Calculated properties

MoCrPt$_{6}$ in P4/mmm, +3% biaxial strain in the (100) plane | DFT (PBEsol) | magnetic moment per atom 0.52 μB per atom
BaNpO$_{3}$ in Pm$\bar{3}$m | hybrid DFT (HSE06) | V/N 17.1 A^3/atom